Computed values

formula & space group & system & functional & remark & result \\
\hline
T-phase (P42/nmc) Hf₀.₅Zr₀.₅O₂ (101) film with 6 layers of metal ions and vacuum on both sides & - & indexed on a 3.6 × 3.6 × 5.2 Å cell, Hf and Zr in alternate planes, with 2 H2O taken up on each face, doped with 1 Sr for Hf and 1 O vacancy per 45 Å² cell, dopants in the outermost cation layer at the face with the higher vacuum level before doping & r2SCAN on r2SCAN+rVV10 geometries & the same calculation in r2SCAN+rVV10 missed its lab check & segregation energy from the film's middle (negative if favorable) -1.475 eV per Sr \\
OH-terminated anatase TiO₂(001) (4.7 terminal OH nm⁻²) & - & C atom (bonded to 3 H and N; one of 4 alike) of intact adsorbed SiMe2(NMe2)2, coverage = 0.78/nm2 & r2SCAN ΔSCF on r2SCAN+rVV10 geometries & not checked against measurements; the real surface's full reconstruction is left out; at best metastable, as a reacted form is lower & core-level C 1s binding-energy shift (relative to C bonded to 3 H and N in gaseous SiMe2(NMe2)2) -0.52 eV; initial-state part of the C 1s shift (relative to C bonded to 3 H and N in gaseous SiMe2(NMe2)2) 0.87 eV; final-state (screening) part of the C 1s shift (relative to C bonded to 3 H and N in gaseous SiMe2(NMe2)2) -1.39 eV \\
Cu_5/InP(110) (clean surface) & - & - & r2SCAN+rVV10 & this method missed its lab check; reactions weren't searched for, so a lower one may exist & energy of a form that breaks surface bonds, relative to the lowest intact form -1.81 eV \\
wurtzite ZnS with Ca on 33.3% of the cation sites & - & stress-free, one quasi-random Zn32Ca16S48 cell, lowest unconstrained path found for polarization reversal in 48 formula units & HSE06 on r2SCAN+rVV10 geometries & not checked against measurements & switching barrier 31.1 meV per formula unit \\
reaction Cr(CO)₅(NH₃)(g) + e⁻ → Cr(CO)₄(NH₃)⁻(g) + CO(g) & - & - & B2GP-PLYP-D3(BJ)//ωB97X-D3(BJ) & not checked against measurements & thermochemical threshold energy at 0 K 0.48 eV \\
tantalum trialuminide & I4/mmm, tetragonal & D022 structure, [111] tensile loading, all other stress components relaxed to zero & PBEsol & - & true tensile stress (at 1% tensile strain) 2.57 GPa; true tensile stress (at 2.5% tensile strain) 6.10 GPa; true tensile stress (at 5% tensile strain) 11.1 GPa; true tensile stress (at 7.5% tensile strain) 15.2 GPa; true tensile stress (at 10% tensile strain) 18.1 GPa; true tensile stress (at 12.5% tensile strain) 19.8 GPa \\
cubic BN (F-43m) with Se at 1.56% of the N positions and a dopant density of 1.3 × 10²¹ /cm³ & - & neutral dopants in a periodic supercell, undoped r2SCAN lattice parameters, without SOC & HSE06 on r2SCAN geometries & not checked against measurements & number of free electrons per dopant 1; computed band gap of the undoped host 5.786 eV \\
parallel bilayer of GaSe-type AlTe in AbbA AbbA stacking & - & stacking written from the bottom layer up, anion sites capitalized & r2SCAN+rVV10 & not checked against measurements & energy relative to AbbA BccB stacking 74.58 meV per unit cell; interlayer spacing between the facing atomic planes 4.355 Å \\
the reaction HCHO* → HCO* + H* on Ru(0001) precovered with 9.8 CO per nm² & - & 1.02 nm² cell & harmonic transition-state theory on rev-vdW-DF2 & this method missed its lab check on clean surfaces' barriers & log10 of the forward rate constant in s⁻¹ (200 °C) 9.7; log10 of the forward rate constant in s⁻¹ (300 °C) 10.2; log10 of the forward rate constant in s⁻¹ (400 °C) 10.5; log10 of the backward rate constant in s⁻¹ (300 °C, per site at unit coverages) 6.2 \\
clean Pd(111) & - & surface Pd atom (bonded to 9 Pd, and to C of the adsorbate; 0.2 Å above the adsorbate-free surface's top heavy atom; one of 2 alike) beside reacted GaMe3 (split into CH3Ga (on Pd) and 2 × CH3 (on Pd)), coverage = 0.95/nm2 & r2SCAN+rVV10 & other products may be lower & shortest bond length Pd-Pd 2.74 Å; longest bond length Pd-Pd 2.87 Å; bond length Pd-C (to the adsorbate) 2.04 Å \\
silicon-doped wurtzite Al₀.₇₅Sc₀.₂₅N (6.25% of the cation sites) with 2.08% compensating cation vacancies & - & (0001) film, +3% biaxial strain, one Al₃₂Sc₁₂Si₃N₄₈ SQS, lowest-barrier unconstrained switching path found, 48 f.u. & r2SCAN & not checked against measurements & switching barrier 49.1 meV per formula unit \\
amorphous In-Ga oxide (In:Ga = 1:1) & - & metal atom (of those within 4 Å) whose 1s level changes most at interstitial H (charge +1) & HSE06 ΔSCF on r2SCAN geometries & not checked against measurements; a learned potential made the glass; without the cell's charged background, about 0.2 eV higher per unit of positive charge; some sites include a lasting rearrangement of the glass & core-level In 3d binding-energy shift (relative to its element's mean in the defect-free film, lowest of 19 sites where that is In) -0.31 eV; core-level In 3d binding-energy shift (relative to its element's mean in the defect-free film, highest of 19 sites where that is In) 0.78 eV; core-level In 3d binding-energy shift (relative to its element's mean in the defect-free film, mean over the 13 sites where it's bonded to 5 O) 0.40 eV; core-level In 3d binding-energy shift (relative to its element's mean in the defect-free film, mean over the 5 sites where it's bonded to 6 O) 0.13 eV \\
a-Al₂O₃ between two Mo(110) contacts (6.2 extra O/nm²) & - & O atom (bonded to 3 Al at 1.76 to 1.83 Å; 2.5 Å from the defect's centre; 3.3 Å into the amorphous Al2O3 from the electrode's outer plane) at an O vacancy (3.7 Å into the amorphous Al2O3 from the electrode's outer plane) in a stack & r2SCAN ΔSCF & atoms' shifts narrowly missed their lab check; one small model of the interface; the stack has a lower, rebuilt form & core-level O 1s binding-energy shift (relative to the same atom without the defect) -0.13 eV \\
bond scission in adsorbed C₂H₂ to give 2 CH* on Rh(100) & - & - & harmonic transition-state theory on optB88-vdW//rev-vdW-DF2 & the same calculation in rev-vdW-DF2 missed its lab check on barriers & log10 of the forward rate constant in s⁻¹ (200 °C) -0.3; log10 of the forward rate constant in s⁻¹ (300 °C) 2.1; log10 of the forward rate constant in s⁻¹ (400 °C) 3.7; log10 of the backward rate constant in s⁻¹ (300 °C, per site at unit coverages) -2.4; log10 of the reaction probability per collision from the gas (300 °C) 0.0 \\
SiBCN glass (H atomic fraction 8%, model stoichiometry Si₂₈B₂₄N₅₄C₈H₁₀) & - & reaction B-N + HBr → B-Br + H-N of one molecule with one B-N bond, for a typical B–N bond of 1.43 Å, with 2 N and 1 C neighbors on the attacked B and 2 B and 1 Si on the leaving N, whose other bonds make angles of 107° and 120° with this bond & r2SCAN+rVV10 & barely checked against measurements; the glass is a bond-switching model; this glass's gap and easiest reactions may be those of defects; probably about 0.2 eV too low, to judge by coupled cluster on molecules; the highest of 2 saddles; the attacked bond doesn't fully break & transition-state energy (relative to the free gas and the empty glass) 2.23 eV; activation barrier (from the molecule's lowest state beside the bond) 2.99 eV \\
R3m InGaZnO₄ with 25% of the Zn atoms replaced by Sb (3.1×10²¹ cm⁻³) & - & crystal with Ga and Zn on separate layers, periodic array of neutral dopants, at the pristine r2SCAN lattice, dopant site point group 1, spin-orbit coupling not included & LAK on r2SCAN geometries & not checked against measurements; the host is distorted throughout the cell; another form is close in energy, and other methods may prefer it & band velocity relative to the undoped band's (corrected for the array's band folding, at the Fermi surface) 0.83; spectral weight kept by the unfolded band (at the Fermi surface) 75 %; share of the band on Sb (at the Fermi surface) 8.1 %; share of the band on the replaced atom before doping (at the Fermi surface) 2.0 % \\